Computed values

Calculations on the (001) surface plane of Ru2CaAs2 (space group #139) with r²SCAN yield a surface energy σ of 0.73 J/m^2. Calculations on the (110) surface plane of Cd4OS3 (space group #31) with r²SCAN yield a surface energy σ of 0.46 J/m^2. With r²SCAN, we obtain for the (100) surface of DyPdIn5 (space group P4/mmm) a surface energy σ of 0.76 J/m^2. With r²SCAN, we obtain for the (33-1) surface plane of Zn2CdO3 (space group #9) a surface energy σ of 1.06 J/m^2. With r²SCAN, we obtain for the (20-25) surface plane of SnTi3Y4O14 (space group #166) a surface energy σ of 1.36 J/m^2. With r²SCAN, we obtain for the (10-1) surface plane of Ti5ThMg4O16 (space group #8) a surface energy σ of 0.83 J/m^2. Calculations on the (1-10) surface plane of BiAu3N20O56 (space group #2) with r²SCAN+rVV10 yield a surface energy σ of 0.26 J/m^2. With LDA, we obtain for the (013) surface plane of inverse spinel In2MgS4 (space group #74) a surface energy σ of 0.67 J/m^2. With r²SCAN+rVV10, we obtain for the (012) surface plane of MoV2Ti (space group #71) a surface energy σ of 2.70 J/m^2. Calculations on the (03-2) surface plane of WZr15O32 (space group #1) with r²SCAN yield a surface energy σ of 1.28 J/m^2. With r²SCAN, we obtain for the (221) surface plane of CdPr2Si2 (space group #127) a surface energy σ of 1.15 J/m^2. With r²SCAN, we obtain for the (30-34) surface of Zr5Sb3Se (space group P63/mcm) a surface energy σ of 0.98 J/m^2. Calculations on the (100) surface of BiInS3 (space group P21/m) with r²SCAN+rVV10 yield a surface energy σ of 0.35 J/m^2. Calculations on the (21-31) surface plane of Ga3Ti2Zr3 (space group #193) with r²SCAN+rVV10 yield a surface energy σ of 2.19 J/m^2. Calculations on the (103) surface plane of MgAg2SiS4 (space group #121) with r²SCAN yield a surface energy σ of 0.52 J/m^2. Calculations on the (01-11) surface of Mg3SeS2 (space group P-3m1) with r²SCAN+rVV10 yield a surface energy σ of 0.76 J/m^2. Calculations on the (023) surface plane of SnSc2O5 (space group #63) with r²SCAN yield a surface energy σ of 1.15 J/m^2. Calculations on the (100) surface of HgInGaSe4 (space group I-4) with r²SCAN+rVV10 yield a surface energy σ of 0.53 J/m^2. With LDA, we obtain for the (0001) surface plane of Ti4ZnN3 (space group #194) a surface energy σ of 2.02 J/m^2. With r²SCAN, we obtain for the (111) surface plane of TlPd5S (space group #123) a surface energy σ of 1.00 J/m^2. Calculations on the (10-14) surface plane of Ca2NBr (space group #166) with r²SCAN yield a surface energy σ of 0.50 J/m^2. With r²SCAN, we obtain for the (110) surface plane of antiperovskite InPr3N (space group #221) a surface energy σ of 1.14 J/m^2. Calculations on the (321) surface plane of V5Ge3 (space group #140) with r²SCAN+rVV10 yield a surface energy σ of 2.30 J/m^2. With PBEsol, we obtain for the (111) surface plane of VHfGe (space group #129) a surface energy σ of 2.26 J/m^2.